Calculated properties

Crystal; Space group; Case; Functional; Remark; Formation energy [eV]
PdPtHfMg; F-43m, #216; neutral Hf on the Pt site, 32-atom host supercell, chemical potentials taken from the elemental phases; PBEsol; -; 3.59
Ge3Si2; I-4m2; neutral Si vacancy (site 2 of 2), 30-atom cell, Si-rich; r2SCAN; -; 3.10
InPd14Sb; P4/mmm, #123; neutral Sb on the Pd site (site 2 of 5), 32-atom host supercell, chemical potentials taken from the elemental phases; HSE06; doubtful: it includes the strain energy of another functional's geometry; -2.27
HfPt2O6; P-31m; neutral O vacancy, 27-atom cell, from the pure elements; PBEsol; -; 2.68
Ca2NH; Fd-3m, #227; neutral H interstitial, 32-atom host supercell, chemical potentials taken from the elemental phases; HSE06; doubtful: it includes the strain energy of another functional's geometry; 0.94
Ag5Au5Ba2; Pmmm, #47; neutral Ba vacancy (next to 12 Ag and 6 Au), 24-atom host supercell, chemical potentials taken from the elemental phases; r2SCAN; -; 2.98
AlY3O; Pm-3m, #221; neutral Al on the Y site, 40-atom host supercell, chemical potentials taken from the elemental phases; HSE06; doubtful: it includes the strain energy of another functional's geometry; 1.65
TiZrTe4; P2/m, #10; neutral Zr on the Ti site, 24-atom host supercell, chemical potentials taken from the elemental phases; TM; doubtful: it includes the strain energy of another functional's geometry; -0.65
VAuAg2S4; I-42m, #121; neutral vanadium vacancy, 32-atom host supercell, chemical potentials taken from the elemental phases; PBEsol; -; 4.60
Ba2P7Br; P21/m, #11; neutral P interstitial, 40-atom host supercell, chemical potentials taken from the elemental phases; HSE06; doubtful: it includes the strain energy of another functional's geometry; 2.09
Zr6CoAs2; P31m; neutral Co interstitial, 27-atom cell, from the pure elements; PBEsol; -; 1.33
Pd3V13; Amm2, #38; neutral vanadium vacancy (site 4 of 7), 32-atom cell, V-rich growth conditions; PET-MAD-S 1.6 (machine-learned potential); -; 2.93